Calculated properties

Compound; Symmetry; Functional; Result; observed
orthorhombic AlF₄Li; Cmc2₁, orthorhombic; r²SCAN; "density 2.81 g/cm³; cohesive energy 5.05 eV/atom"; -
orthorhombic Ga₂Ge₃Tm₃; Cmcm, orthorhombic; r²SCAN; "density 9.02 g/cm³; energy above competing phases -11 meV/atom; states at Fermi level 0.24 per eV per atom"; -
monoclinic C₂Th; -; r2SCAN+rVV10; "density 9.14 g/cm³; energy above competing phases -66 meV/atom; cohesive energy 7.66 eV/atom; states at Fermi level 0.33 per eV per atom"; density 8.96 g/cm³ (monoclinic), cohesive energy 7.35 eV per atom (monoclinic, atomization energy from thermochemical data at 298 K)
triclinic AlI₅Sb; P1̄, triclinic; r2SCAN+D4; "density 4.44 g/cm³; energy above competing phases 50 meV/atom"; -
cubic AlBSc₃; Pm3̄m, cubic; r²SCAN; "density 2.86 g/cm³; energy above competing phases 161 meV/atom; cohesive energy 4.71 eV/atom; states at Fermi level 0.98 per eV per atom"; -
tetragonal CsNb₃O₁₀Pb₂; P4/mmm, tetragonal; r²SCAN; "density 6.77 g/cm³; energy above competing phases 8 meV/atom; cohesive energy 5.87 eV/atom"; -
η2-AlCu; -; r²SCAN; "density 5.28 g/cm³; cohesive energy 3.94 eV/atom; states at Fermi level 0.185 per eV per atom"; density 5.31 g/cm³ (η)
CaPtCd2; Pnma; r²SCAN; "density 8.53 g/cm³; energy above competing phases 7 meV/atom; cohesive energy 3.10 eV/atom; states at Fermi level 0.46 per eV per atom"; -
tetragonal Bi₂ILiSr; P4/nmm, tetragonal; r2SCAN+rVV10; "density 6.92 g/cm³; energy above competing phases 17 meV/atom; cohesive energy 3.00 eV/atom; states at Fermi level 0.29 per eV per atom"; -
hexagonal BrILa₂; P6̄m2, hexagonal; r2SCAN+rVV10; "density 6.61 g/cm³; cohesive energy 4.29 eV/atom"; -
tetragonal HoIO; P4/nmm, tetragonal; r2SCAN+D4; "density 7.25 g/cm³; energy above competing phases -135 meV/atom"; -
rhombohedral Na₂Ni₃S₄; R3̄m, rhombohedral; r²SCAN; "density 3.36 g/cm³; energy above competing phases 14 meV/atom; cohesive energy 3.84 eV/atom"; -
B1 LuSe; -; r²SCAN; "density 9.57 g/cm³; energy above competing phases 48 meV/atom; cohesive energy 5.19 eV/atom; states at Fermi level 0.46 per eV per atom"; -
cubic Ag₂GeLi; Fm3̄m, cubic; r²SCAN; "density 7.62 g/cm³; energy above competing phases 48 meV/atom; cohesive energy 2.91 eV/atom; states at Fermi level 0.24 per eV per atom"; -
CsICl2; Pnma; r2SCAN+rVV10; "density 3.87 g/cm³; energy above competing phases -47 meV/atom; cohesive energy 2.59 eV/atom"; CsICl2 (R-3m): density 3.86 g/cm³
trigonal Ag₉Cu₈Ga₂₁O₃₆; P3̄m1, trigonal; r²SCAN; "density 6.81 g/cm³; energy above competing phases 62 meV/atom; cohesive energy 4.47 eV/atom; states at Fermi level 0.08 per eV per atom"; -
LiZnN; F-43m; rev-vdW-DF2; "density 4.90 g/cm³; energy above competing phases -62 meV/atom"; density 4.61 g/cm³ (antifluorite type)
tetragonal CdInMg₄; P4/mmm, tetragonal; r²SCAN; "density 4.04 g/cm³; cohesive energy 1.79 eV/atom; states at Fermi level 0.35 per eV per atom"; -
hexagonal AuCo₂NaO₄; P6̄m2, hexagonal; r2SCAN+U; "density 8.15 g/cm³; energy above competing phases 29 meV/atom"; -
cubic HMgPd₃; Pm3̄m, cubic; r²SCAN; "density 9.01 g/cm³; energy above competing phases -24 meV/atom; cohesive energy 3.72 eV/atom; states at Fermi level 0.65 per eV per atom"; -
tetragonal Cu₂Si₂Yb; I4/mmm, tetragonal; r²SCAN; "density 7.63 g/cm³; energy above competing phases -82 meV/atom; cohesive energy 4.37 eV/atom; states at Fermi level 0.52 per eV per atom"; -
rhombohedral LiO₃Te; R3, rhombohedral; r²SCAN; "density 5.29 g/cm³; cohesive energy 3.88 eV/atom"; -
monoclinic MgN₂Ti; Cm, monoclinic; r²SCAN; "density 4.25 g/cm³; cohesive energy 5.56 eV/atom"; -
hexagonal NbRh₆Zr; P6₃/mmc, hexagonal; r²SCAN; "density 11.25 g/cm³; energy above competing phases 13 meV/atom; cohesive energy 6.24 eV/atom; states at Fermi level 0.71 per eV per atom"; -